Computed values

r2SCAN+U, with Eu³⁺ and U = 5 eV predicts that europium titanium oxide (Eu₂Ti₂O₇) in C2/m (U: 5, valence: 3) has a position of the highest filled 4f level by r2SCAN+U of -3.5 eV and a position of the lowest empty 4f level by r2SCAN+U of 2.4 eV. r²SCAN predicts that potassium gallium oxide (KGaO₂) in P2₁2₁2₁ has a density of 3.90 g/cm³, an energy above competing phases of -140 meV/atom and a cohesive energy of 4.39 eV/atom. Measurements on KGaO2 (Pbca) find a density of 3.78 g/cm³. r²SCAN gives TiGaAlGe in I-4m2 a density of 5.86 g/cm³, an energy above competing phases of 42 meV/atom, a cohesive energy of 4.12 eV/atom and a states at Fermi level of 0.25 per eV per atom. r²SCAN gives magnesium nickel hydride (MgNi₃H) in Pm3̄m a magnetic moment of 0.2 μB per atom. HSE06 predicts that AlSiTe3 in P-31m has a computed band gap of 1.6 eV. r²SCAN predicts that H1 O2 Rh1 in Pmn2₁ has a shear modulus of 95 GPa and a Young's modulus of 248 GPa. r²SCAN predicts that CsHg2F6 in P4/mmm has a formation energy of -1.8 eV per atom. r2SCAN+rVV10 predicts that CdZnI4 in Pm has a density of 5.31 g/cm³, an energy above competing phases of 50 meV/atom and a cohesive energy of 2.11 eV/atom. r2SCAN+U, with Eu³⁺ and U = 5 eV predicts that LaEuO2I2 in Pmma (U: 5, valence: 3) has a position of the highest filled 4f level by r2SCAN+U of -5.0 eV and a position of the lowest empty 4f level by r2SCAN+U of 0.8 eV. r²SCAN gives P1 S3 V1 in C2/m a formation energy of -0.8 eV per atom. r²SCAN predicts that Ca1 H3 N1 in I4₁md has a magnetic moment of 0.0 μB per atom. r²SCAN gives O6 Te1 Tl2 in P3̄1m a density of 9.06 g/cm³, an energy above competing phases of 159 meV/atom, a cohesive energy of 3.40 eV/atom and a states at Fermi level of 0.09 per eV per atom. r²SCAN predicts that sodium lithium manganese oxide (NaLiMnO₃) in C2/m has a magnetic moment of 0.0 μB per atom. r2SCAN+U gives silver manganese vanadium oxide (Ag₃MnV₂O₈) in P1̄ a magnetic moment of 0.0 μB per atom. PBE predicts that gallium selenide (Ga₂Se₅) in I4/m has a density of 4.78 g/cm³, an energy above competing phases of 32 meV/atom and a cohesive energy of 3.01 eV/atom. r2SCAN+rVV10 predicts that zirconium tin sulfide (ZrSnS₃) in Pnma has an energy to give off solid S of 1.12 eV per atom and a mass that the first step gives off as S of 10.5 %.